DFT results

Within LDA, Fe3MnNi8 intermetallic (space group #12) is found to have a net spin moment of 1.26 Bohr magnetons per atom.
NpSn3 intermetallic (space group #123) (under biaxial strain of +1.5% in the (100) plane, other dimensions fixed) was studied in LDA, where its net spin moment equals 0.00 Bohr magnetons per atom.
Within B1WC, CdVF6 (cadmium vanadium fluoride) (space group #225) (↑↓↑↓ spin stacking of (111) planes) is found to have a net spin moment of 0.00 Bohr magnetons per atom.
FeCo2B (iron cobalt boride) (space group #62) ((010) plane strained biaxially by +1.2%) was studied in r2SCAN, where its net spin moment equals 1.40 Bohr magnetons per atom.
Within PBEsol+SOC, Fe7Ni intermetallic (space group #47) is found to have a net spin moment of 2.28 Bohr magnetons per atom.
Within r2SCAN, Fe13Ni intermetallic (space group #38) ((100) plane strained biaxially by -1.5%) (remark: doubtful: it relaxed to a cell whose proportions differ from the given one's by over 8%) is found to have a net spin moment of 2.62 Bohr magnetons per atom.
Within HSE06, IrO6RbSb (space group #149) is found to have a net spin moment of 0.33 Bohr magnetons per atom.
Within PBEsol, Ba2CoOsO6 (barium cobalt osmium oxide) (space group #123) (33% unlike-species pairs, P4/mmm ordering) is found to have a net spin moment of 0.30 Bohr magnetons per atom.
Within PBEsol, CrNiF6 (chromium nickel fluoride) (space group #148) ((0001) plane strained biaxially by -3%) is found to have a net spin moment of 0.00 Bohr magnetons per atom.
MgNi5 (space group P-62m) was studied in MS-PBEl, where its net spin moment equals 0.40 Bohr magnetons per atom.
MnAlSn intermetallic (space group #129) (collinear uudd ordering) was studied in LDA, where its net spin moment equals 0.00 Bohr magnetons per atom.
Within PBEsol, Ba6Mn2N6O (space group R-3) (remark: doubtful) is found to have a net spin moment of 0.13 Bohr magnetons per atom.
Within r2SCAN, CrCo3 intermetallic (space group #59) (remark: doubtful) is found to have a net spin moment of 0.40 Bohr magnetons per atom.
Within HISS, La2Rh4CoBi3 (space group P-4m2) is found to have a net spin moment of 0.31 Bohr magnetons per atom.
Within r2SCAN, NiFeCo6 (space group Cmmm) is found to have a net spin moment of 1.82 Bohr magnetons per atom.
Within SOGGA, RhNi5Cu4 intermetallic (space group #123) is found to have a net spin moment of 0.14 Bohr magnetons per atom.
B20 MnSi (space group #198) (at p = 10 GPa) was studied in v2-sregTM, where its net spin moment equals 0.50 Bohr magnetons per atom. Measurements on MnSi (P213) at ambient pressure find a saturation moment per atom of 0.2 μB (below Curie temperature).
Within HSE06, FeO4Sb (space group #109) (↑↓↑↓ spin stacking of (001) planes) is found to have a net spin moment of 0.00 Bohr magnetons per atom.
Within HSE06, Y3Co7Au2 intermetallic (space group #166) is found to have a net spin moment of 1.00 Bohr magnetons per atom.
Within PBEsol, Ru3CoNi4 intermetallic (space group #123) is found to have a net spin moment of 0.32 Bohr magnetons per atom.
Within mBEEF, AsMn8P2Sb5 (space group #8) is found to have a net spin moment of 1.20 Bohr magnetons per atom.
LaMnGe (lanthanum manganese germanide) (space group #59) (↑↓↑↓ spin order) was studied in AM05, where its net spin moment equals 0.00 Bohr magnetons per atom.
Within r2SCAN, Ba2FeTaO6 (space group P4/mmm) (+0.8% biaxial strain in the (001) plane) (remark: not the ground state) is found to have a net spin moment of 0.48 Bohr magnetons per atom.
Within LDA (VWN), Co3Al2 intermetallic (space group #123) ((001) plane strained biaxially by +1.5%) is found to have a net spin moment of 0.37 Bohr magnetons per atom.
F2FeS6 (space group #2) (↑↓↑↓ spin stacking of (010) planes) was studied in HSE06, where its net spin moment equals 0.00 Bohr magnetons per atom.
CrFe3S6 (chromium iron sulfide) (space group #148) was studied in HSE06, where its net spin moment equals 0.00 Bohr magnetons per atom.
Within TM, CoPtCu5 (space group R3m) (+2.4% biaxial strain in the (0001) plane) is found to have a net spin moment of 0.24 Bohr magnetons per atom.
SrMnSn intermetallic (space group #129) (at p = 2 GPa) was studied in r2SCAN, where its net spin moment equals 0.00 Bohr magnetons per atom.
Within WC, rock salt NpSb is found to have a net spin moment of 1.96 Bohr magnetons per atom.
Cr2TiNbN4 (space group P2/m) (spins parallel) was studied in HSE06, where its net spin moment equals 0.42 Bohr magnetons per atom.
DyZnSi (dysprosium zinc silicide) (space group #187) was studied in PBEsol+SOC, where its net spin moment equals 1.58 Bohr magnetons per atom.
CaMn2P2 (space group I4/mmm) (-1% biaxial strain in the (001) plane) was studied in TM, where its net spin moment equals 0.54 Bohr magnetons per atom.